Simulation summary

[PET-OMat-S (machine-learned potential)] Al8 Ba1 Sc3 in P3m1: lowest zone-center optical phonon frequency (negative if imaginary) = 109.2 cm-1
[rev-vdW-DF2] Bi1 Se3 Sn1 in R-3: lowest zone-center optical phonon frequency (negative if imaginary) = 32.05 cm-1
[PET-MAD-S 1.6 (machine-learned potential)] Ba2LaAu in P4/mmm: lowest zone-center optical phonon frequency (negative if imaginary) = 45.00 cm-1
[MACE-MPA-0 (machine-learned potential)] Sr2AgAl in Fm-3m: lowest zone-center optical phonon frequency (negative if imaginary) = 41.36 cm-1
[Stillinger-Weber (force field)] ordered HgSe₀.₇₅S₀.₂₅ in Amm2: lowest zone-center optical phonon frequency (negative if imaginary) = 19.62 cm-1
[PET-OMat-S (machine-learned potential)] Co1 Fe2 in P-3m1, +3% biaxial strain in the (0001) plane: lowest zone-center optical phonon frequency (negative if imaginary) = 174.4 cm-1
[AM05] B1 Hf1 In1 Ti2 in P4/mmm: lowest zone-center optical phonon frequency (negative if imaginary) = 109.3 cm-1
[PBEsol] Al1 S6 W1 Y1 in P312: lowest zone-center optical phonon frequency (negative if imaginary) = -68.14 cm-1
[PET-OMAD-S (machine-learned potential)] L1₁-ordered PtCu, +4.5% biaxial strain in the (11-20) plane: lowest zone-center optical phonon frequency (negative if imaginary) = 86.22 cm-1
[r2SCAN] Ba1 Br5 Sb1 Sr3 in Imm2, -2.4% biaxial strain in the (010) plane: lowest zone-center optical phonon frequency (negative if imaginary) = 38.55 cm-1, relative permittivity ε_r (electronic contribution, averaged over directions) = 3.946, orientationally averaged refractive index in the long-wavelength limit = 1.986
[r2SCAN] ordered Cd₀.₂Zn₀.₈O in R3m, +3% biaxial strain in the (0001) plane, other dimensions held: lowest zone-center optical phonon frequency (negative if imaginary) = 44.11 cm-1
[r2SCAN] N2 Nb1 Zr1 in P4/mmm, +1.12% shear strain between [110] and [001]: lowest zone-center optical phonon frequency (negative if imaginary) = 131.9 cm-1